Simulation summary

Within PBEsol on HSE06 geometries, Lu on Hf's site next to S on O's site in monoclinic HfO2 in P21/c (charge 0, spin 1/2, on the O site with 3 Hf at a mean 2.08 Å, about C1 symmetry, nucleus: Lu with 6 O at 2.14 to 2.31 Å and 1 S at 2.89 Å, part of the defect, 2.89 Å from the atom with the most spin) (remark: this charge is never the stable one; the isotropic part lacks core polarization) is found to have an A_iso(¹⁷⁵Lu) of 19.4 MHz and an anisotropic ¹⁷⁵Lu hyperfine constant b (A∥ = a + 2b) of 8.64 MHz.